Cd₅Mg₂Se₇ (space group R3m) by r²SCAN → conduction-band effective mass 0.13 mₑ
Zr₃S₂Te₂Se₂ (space group P1), P1-ordered, unlike-pair fraction 60% by r2SCAN+D3(BJ) → average volume per atom 27.0 Å3/atom
La2MnO4 (space group Fmmm) by r²SCAN → total magnetic moment per atom 0.67 Bohr magnetons per atom
Ga₃NAs₂ (space group P3m1) by PET-MAD-S 1.6 (machine-learned potential) → E_f -0.20 eV per atom